Calculated properties

We ran LAK on KLaSn₂O₆ (space group P4/mmm) and found that its calculated energy band gap is 2.68 eV.
We ran PBEsol on InGaSeTe (space group Fmmm) (remark: doubtful: it includes the strain energy of another functional's geometry) and found that its formation energy from the elements is -0.34 eV atom⁻¹.
We ran SCAN on BaRhAgAs₂ (space group I4̄m2) (biaxially strained by +3% in the (001) plane, cell otherwise fixed) and found that its D(E) averaged from about 0.2 eV below to about 0.2 eV above E_F is 0.630 states/eV per atom.
We ran PET-OMAD-S (machine-learned potential) on ZrAg₅Sn₂ (space group Pmm2) (biaxially strained by +2% in the (100) plane, cell otherwise fixed) (remark: doubtful: it relaxed to a cell whose proportions differ from the given one's by over 8%) and found that its strain energy is 9.504 meV per atom and its mean biaxial stress (tension positive) is 3.830 GPa.
When a nanosheet of Ti₂Sn₂S₇Se is calculated with PBEsol, the lattice parameter along the a axis is 6.265 Å, the lattice parameter b is 6.974 Å, the average nearest-neighbor distance ⟨d_NN⟩ is 2.457 Å, the thickness between the outermost atoms is 3.030 Å, the shortest center-to-vertex distance in the Ti coordination polyhedron is 2.375 Å and the longest Ti–X distance (X = first-shell neighbor) is 2.630 Å.
We ran EAM (force field) on Ti₄MoAl₃ (space group Cm) (remark: doubtful) and found that its V/N is 17.5 Å3/atom.
We ran SCAN on IrCoAl₂ (space group P4/mmm) and found that its D(E) averaged from about 0.2 eV below to about 0.2 eV above E_F is 0.216 states/eV per atom, its average v_F is 6.485 10⁵ m/s, its degree of spin polarisation around E_F is 33.99 % and its largest atomic spin magnetic moment is 0.639 μ_B.
We ran PBEsol on Ca₂Cr₂O₅ (space group Pbam) ((001) biaxial strain, ε = -1%) (remark: not the ground state) and found that its V/N is 11.3 Å3/atom.